DFT results

When symmetric [1-210] tilt GB on the (10-11) plane in hcp Os is calculated with RPBE (remark: the same calculation in r2SCAN missed its lab check), the excess energy of the grain boundary per unit area is 0.704 J m⁻². When F at a vacancy trap on the Si sublattice of TaSi2 in P6_222 (F coordination: 1 Si + 1 Ta) is calculated with DFT (r2SCAN), the shortest F-Si interatomic distance is 1.81 Å, the shortest F-Ta interatomic distance is 2.28 Å and the off-centre distance of fluorine from the closest ideal silicon site (vacated) is 0.98 Å. We ran DD-PBE0 on fluorine interstitial (F_i) in low-density amorphous InGaZnO4, density 5.53 g/cc (site occupied as fluoride at defect charge -1, F shared by two Zn cations 1.95 and 2.08 Å away, electron chemical potential at the CBM, ½F2 reference state) (remark: a learned potential made the glass; not checked against measurements; one site in one model) and found that its defect formation energy, q = -1 is -3.63 eV. When a freestanding Hf0.5Zr0.5O2 membrane with (110) faces and 6 cation layers, derived from the tetragonal P42/nmc polymorph (layered order with alternate Hf and Zr planes, 3.6 × 3.6 × 5.2 Å reference cell for indices, -1.5% biaxial lattice strain, no surface passivation) is calculated with HSE06 on r²SCAN+rVV10 geometries (remark: this method missed its lab check; it may have no barrier to the lower form; only metastable; the k-mesh can miss a band edge), the bulk-referenced ionization potential (average of the two surfaces) is 8.98 eV. We ran ωB97X-D3(BJ) on gaseous CaF2 (name: calcium difluoride) and found that its harmonic frequency ω_1 (of 3 modes, lowest first) is 61 cm⁻¹, its harmonic frequency ω_2 (of 3 modes, lowest first) is 502 cm⁻¹ and its harmonic frequency ω_3 (of 3 modes, lowest first) is 594 cm⁻¹. When an ordered monolayer of the phosphonic acid C4H11O3P (R-PO(OH)2 → RPO3* + H2, R = butyl) on clean W(110) single-crystal surface (3.54 × 10¹⁴ molecules/cm², 1 per cell) is calculated with rev-vdW-DF2 (remark: this kind of calculation missed its lab check; such tilts were far too large), the inclination of the molecular tails to the surface normal is 69 °. We ran DD-PBE0 on HSE06 geometries on Mg at the Ga position (Mg_Ga) in GaN (charge 0, spin 1/2, about C1 symmetry, nucleus: Ga with 4 N at 1.90 to 1.96 Å, 1.9 Å from the atom with the most spin, mean of 2 alike) (remark: may not be the lowest state of this charge; the cell is far too small for this state; the isotropic part lacks core polarization) and found that its Fermi contact term for ⁶⁹Ga is -27.3 MHz and its b(⁶⁹Ga) (axial hf term, A∥ = a + 2b) is -0.73 MHz. We ran r²SCAN+SOC + Boltzmann transport with a constant relaxation time on A15 Nb3Pt (structure optimized with r2SCAN) (remark: the same calculation in r2SCAN missed its lab check on Hall coefficients for a constant mean free path; the lattice has imaginary phonons at 295 K in one or more functionals; the mean Hall coefficient's sign depends on the scattering that is assumed) and found that its low-field ordinary Hall constant at 295 K (positive if hole-like) is 6.41 ×10⁻¹⁰ m³/C. We ran PBE0-D3(BJ)/SMD//B3LYP-D4 on the transformation of HBr plus InCl2(AsH2)(H2O) into AsH3 plus InBrCl2(H2O) under aqueous conditions (1 M undissociated species in pure water, implicit solvent only) (remark: checked against only a few measurements) and found that its free energy of reaction ΔGr (T = 25 °C) is -38.6 kJ/mol. We ran LAK on r²SCAN geometries on GaAs (space group F-43m) doped with 8.1×10²⁰ cm⁻³ Mg occupying 3.7% of the Ga sublattice (periodic dopants in the neutral charge state, lattice vectors of the r2SCAN-relaxed undoped host, spin-orbit effects omitted) (remark: not checked against measurements) and found that its EV − EF is 0.230 eV and its depth of the Fermi level below the CBM is 1.630 eV. When an N atom (in C6H18N3Ti; bonded to 2 C and Ti; one of 2 alike) of the adsorbed product of the step Ti(NMe2)4 → Ti(NMe2)3* + NMe2* on (0001) face of ruthenium with 25% of its hcp hollows filled by oxygen in a 2×2 superstructure (adsorbed at an areal density of 0.99/nm²) is calculated with PBEsol ΔSCF on r²SCAN+rVV10 geometries (remark: not checked against measurements; the product may have lower forms; the hole is probably overscreened in this small cell), the Fermi-referenced N 1s BE plus the adsorbate-free surface's work function, minus the 1s BE of nitrogen bonded to 2 C and Ti in gas-phase TDMAT is 0.18 eV. When an In atom (bonded to 6 O; to 5 O without the defect; 2.60 Å from the defect) at an O vacancy holding one H (charge +1; as H on metal; the missing O was bonded to 2 In and 2 Zn; nearest metals In at 1.9 Å, Zn at 2.5 Å, In at 2.6 Å, Zn at 3.0 Å and Zn at 3.4 Å) in a-In–Ga–Zn–O with cation ratio In:Ga:Zn = 1:1:2 is calculated with DFT (r2SCAN) (remark: not checked against measurements; a learned potential made the glass; without the cell's charged background, about 0.2 eV higher per unit of positive charge; with the core hole its sign may differ), the initial-state ΔBE(In 1s) vs. the In mean in the defect-free film is 0.46 eV and the initial-state contribution to the In 1s binding energy shift, referenced to the same atom with no defect present is 0.32 eV. When slip by 1/2[1-10] on the (111) plane in BeTe in F-43m (cut between bilayers, i.e. shuffle set) is calculated with DFT (r2SCAN) (remark: not checked against measurements), the unstable stacking energy, atoms relaxed only perpendicular to the fault plane is 1183 mJ/m², the fraction of the full slip at which the generalized stacking fault energy peaks, relaxed only along the normal is 0.5 and the ideal shear strength (atoms relaxed only normal to the slip plane) is 9.89 GPa. When Si on C's site next to a vacancy of C in 4H-SiC in P63mc (4H polytype, charge +2, C1 symmetry) is calculated with DFT (r2SCAN), the interatomic distance d_Si–Si from the defect Si, averaged over 4 adjacent Si atoms is 2.175 Å and the total magnetic moment (spin contribution) is 0 μ_B. When the gas-phase dissociation RhCp(C4H6) → Rh(C4H6) + Cp (ligand: butadiene) is calculated with r²SCAN-D4//ωB97X-D3(BJ) (remark: not checked against measurements), the bond dissociation energy D_0 is 4.40 eV. We ran r²SCAN+rVV10 on the reaction Mg(NH3)2* + 2 Cl* → Mg vacancy + MgCl2(NH3)2(g) at a top Mg atom (originally bonded to 5 Cl) on MgCl2(10-14) (1.56 nm² cell) (remark: not checked against measurements; a state may be metastable) and found that its energy cost of releasing the etch product from the surface into the gas phase is 2.83 eV.